- Ca13Pt2 (P-1): DFT (r2SCAN) N_3d(E_F) of Ca in states/(eV·Ca atom) 0.64, N_5d(E_F) of Pt in states/(eV·Pt atom) 0.041
- Fe4Pd5Cu (P4/mmm, tetragonal): DFT (r2SCAN) N_3d(E_F) of Fe in states/(eV·Fe atom) 0.89, N_4d(E_F) of Pd in states/(eV·Pd atom) 0.24, N_3d(E_F) of Cu in states/(eV·Cu atom) 0.20
- Sr4Bi2Sb (I-42d, tetragonal): r2SCAN+rVV10 N_4d(E_F) of Sr in states/(eV·Sr atom) 0.34, N_6s(E_F) of Bi in states/(eV·Bi atom) 0.007, N_6p(E_F) of Bi in states/(eV·Bi atom) 1.48, N_5s(E_F) of Sb in states/(eV·Sb atom) 0.007, N_5p(E_F) of Sb in states/(eV·Sb atom) 1.06
- Ni2Pt (C2/m, monoclinic): DFT (r2SCAN) N_3d(E_F) of Ni in states/(eV·Ni atom) 1.34, N_5d(E_F) of Pt in states/(eV·Pt atom) 0.52
- Pd4Ge (P-1, triclinic): DFT (r2SCAN) N_4d(E_F) of Pd in states/(eV·Pd atom) 0.38, N_4s(E_F) of Ge in states/(eV·Ge atom) 0.12, N_4p(E_F) of Ge in states/(eV·Ge atom) 0.39
- K5(CN2)3 (Im-3m, cubic): DFT (r2SCAN) N_2p(E_F) of C in states/(eV·C atom) 0.002, N_2p(E_F) of N in states/(eV·N atom) 1.86
- ScNiPt2 (P4/mmm): DFT (r2SCAN) N_3d(E_F) of Sc in states/(eV·Sc atom) 0.16, N_3d(E_F) of Ni in states/(eV·Ni atom) 0.95, N_5d(E_F) of Pt in states/(eV·Pt atom) 0.33
- Zr2Ni3Ga5 (Cmc21, orthorhombic): DFT (r2SCAN) N_4d(E_F) of Zr in states/(eV·Zr atom) 0.65, N_3d(E_F) of Ni in states/(eV·Ni atom) 0.32, N_4s(E_F) of Ga in states/(eV·Ga atom) 0.024, N_4p(E_F) of Ga in states/(eV·Ga atom) 0.21
- MoCrNi6 (Fmmm, orthorhombic): DFT (r2SCAN) N_4d(E_F) of Mo in states/(eV·Mo atom) 0.70, N_3d(E_F) of Cr in states/(eV·Cr atom) 0.99, N_3d(E_F) of Ni in states/(eV·Ni atom) 0.84
- Y8ZnGe3Te4 (R-3m, rhombohedral): r2SCAN+rVV10 N_4d(E_F) of Y in states/(eV·Y atom) 0.53, N_3d(E_F) of Zn in states/(eV·Zn atom) 0.010, N_4s(E_F) of Ge in states/(eV·Ge atom) 0.002, N_4p(E_F) of Ge in states/(eV·Ge atom) 0.13, N_5s(E_F) of Te in states/(eV·Te atom) 0.003, N_5p(E_F) of Te in states/(eV·Te atom) 0.059
- CaPd2Au (P4/mmm, tetragonal): DFT (r2SCAN) N_3d(E_F) of Ca in states/(eV·Ca atom) 0.25, N_4d(E_F) of Pd in states/(eV·Pd atom) 0.12, N_5d(E_F) of Au in states/(eV·Au atom) 0.039
- TiHg (P4/mmm, tetragonal): DFT (r2SCAN) N_3d(E_F) of Ti in states/(eV·Ti atom) 1.10, N_5d(E_F) of Hg in states/(eV·Hg atom) 0.035
- Ag5In6 (C2/m, monoclinic): DFT (r2SCAN) N_4d(E_F) of Ag in states/(eV·Ag atom) 0.050, N_5s(E_F) of In in states/(eV·In atom) 0.12, N_5p(E_F) of In in states/(eV·In atom) 0.36
- Y6Bi2SbSe3 (C2/m, monoclinic): r2SCAN+rVV10 N_4d(E_F) of Y in states/(eV·Y atom) 0.65, N_6s(E_F) of Bi in states/(eV·Bi atom) 0.005, N_6p(E_F) of Bi in states/(eV·Bi atom) 0.14, N_5s(E_F) of Sb in states/(eV·Sb atom) 0.005, N_5p(E_F) of Sb in states/(eV·Sb atom) 0.11, N_4p(E_F) of Se in states/(eV·Se atom) 0.061
- Sr2LaCu9 (R-3m, rhombohedral): DFT (r2SCAN) N_4d(E_F) of Sr in states/(eV·Sr atom) 0.88, N_5d(E_F) of La in states/(eV·La atom) 1.38, N_4f(E_F) of La in states/(eV·La atom) 0.089, N_3d(E_F) of Cu in states/(eV·Cu atom) 0.12
- ScPd14In (P4/mmm, tetragonal): DFT (r2SCAN) N_3d(E_F) of Sc in states/(eV·Sc atom) 0.15, N_4d(E_F) of Pd in states/(eV·Pd atom) 0.98, N_5s(E_F) of In in states/(eV·In atom) 0.086, N_5p(E_F) of In in states/(eV·In atom) 0.20
- V4Ir5Zn (P4/mmm, tetragonal): DFT (r2SCAN) N_3d(E_F) of V in states/(eV·V atom) 0.98, N_5d(E_F) of Ir in states/(eV·Ir atom) 0.37, N_3d(E_F) of Zn in states/(eV·Zn atom) 0.013
- BaPt4Ga2 (P42/mnm): DFT (r2SCAN) N_5d(E_F) of Ba in states/(eV·Ba atom) 0.36, N_5d(E_F) of Pt in states/(eV·Pt atom) 0.39, N_4s(E_F) of Ga in states/(eV·Ga atom) 0.13, N_4p(E_F) of Ga in states/(eV·Ga atom) 0.37
- TiCuZn2 (P4/mmm, tetragonal): DFT (r2SCAN) N_3d(E_F) of Ti in states/(eV·Ti atom) 0.86, N_3d(E_F) of Cu in states/(eV·Cu atom) 0.076, N_3d(E_F) of Zn in states/(eV·Zn atom) 0.012
- La5Ru2Sb (I4/mcm): DFT (r2SCAN) N_5d(E_F) of La in states/(eV·La atom) 0.90, N_4f(E_F) of La in states/(eV·La atom) 0.093, N_4d(E_F) of Ru in states/(eV·Ru atom) 0.42, N_5s(E_F) of Sb in states/(eV·Sb atom) 0.026, N_5p(E_F) of Sb in states/(eV·Sb atom) 0.17
- Er2Ni3Si5 (Ibam, orthorhombic): DFT (r2SCAN) N_5d(E_F) of Er in states/(eV·Er atom) 0.28, N_3d(E_F) of Ni in states/(eV·Ni atom) 0.25, N_3p(E_F) of Si in states/(eV·Si atom) 0.16
- Y5Ru3 (C2/m): DFT (r2SCAN) N_4d(E_F) of Y in states/(eV·Y atom) 0.44, N_4d(E_F) of Ru in states/(eV·Ru atom) 0.46
- Sc2ON (C2/c): DFT (r2SCAN) N_3d(E_F) of Sc in states/(eV·Sc atom) 0.44, N_2p(E_F) of O in states/(eV·O atom) 0.047, N_2p(E_F) of N in states/(eV·N atom) 0.046
- FeNiRhZn (F-43m): DFT (r2SCAN) N_3d(E_F) of Fe in states/(eV·Fe atom) 0.83, N_3d(E_F) of Ni in states/(eV·Ni atom) 1.14, N_4d(E_F) of Rh in states/(eV·Rh atom) 0.58, N_3d(E_F) of Zn in states/(eV·Zn atom) 0.007
- LaAgAsO (P4/nmm, tetragonal): DFT (r2SCAN) N_5d(E_F) of La in states/(eV·La atom) 0.14, N_4f(E_F) of La in states/(eV·La atom) 0.055, N_4d(E_F) of Ag in states/(eV·Ag atom) 0.32, N_4s(E_F) of As in states/(eV·As atom) 0.016, N_4p(E_F) of As in states/(eV·As atom) 1.50, N_2p(E_F) of O in states/(eV·O atom) 0.083
- AgGeIrO6 (C2/c, monoclinic): DFT (r2SCAN) N_4d(E_F) of Ag in states/(eV·Ag atom) 0.22, N_4s(E_F) of Ge in states/(eV·Ge atom) 0.008, N_4p(E_F) of Ge in states/(eV·Ge atom) 0.006, N_5d(E_F) of Ir in states/(eV·Ir atom) 0.19, N_2p(E_F) of O in states/(eV·O atom) 0.081
- CaGa2Al4 (Cmmm, orthorhombic): DFT (r2SCAN) N_3d(E_F) of Ca in states/(eV·Ca atom) 0.28, N_4s(E_F) of Ga in states/(eV·Ga atom) 0.058, N_4p(E_F) of Ga in states/(eV·Ga atom) 0.36, N_3p(E_F) of Al in states/(eV·Al atom) 0.22
- LaZr2Ga2 (I4/mmm, tetragonal): DFT (r2SCAN) N_5d(E_F) of La in states/(eV·La atom) 0.62, N_4f(E_F) of La in states/(eV·La atom) 0.078, N_4d(E_F) of Zr in states/(eV·Zr atom) 1.03, N_4s(E_F) of Ga in states/(eV·Ga atom) 0.013, N_4p(E_F) of Ga in states/(eV·Ga atom) 0.38
- MnPt5Cu2 (I4/mmm, tetragonal): DFT (r2SCAN) N_3d(E_F) of Mn in states/(eV·Mn atom) 0.21, N_5d(E_F) of Pt in states/(eV·Pt atom) 0.66, N_3d(E_F) of Cu in states/(eV·Cu atom) 0.25
- monoclinic Ni4B3: DFT (r2SCAN) N_3d(E_F) of Ni in states/(eV·Ni atom) 0.49, N_2p(E_F) of B in states/(eV·B atom) 0.19
- V4CuGaC2 (P-6m2, hexagonal): DFT (r2SCAN) N_3d(E_F) of V in states/(eV·V atom) 0.99, N_3d(E_F) of Cu in states/(eV·Cu atom) 0.28, N_4s(E_F) of Ga in states/(eV·Ga atom) 0.004, N_4p(E_F) of Ga in states/(eV·Ga atom) 0.061, N_2p(E_F) of C in states/(eV·C atom) 0.039
- PdRu2O6 (P321, trigonal): DFT (r2SCAN) N_4d(E_F) of Pd in states/(eV·Pd atom) 0.22, N_4d(E_F) of Ru in states/(eV·Ru atom) 0.80, N_2p(E_F) of O in states/(eV·O atom) 0.18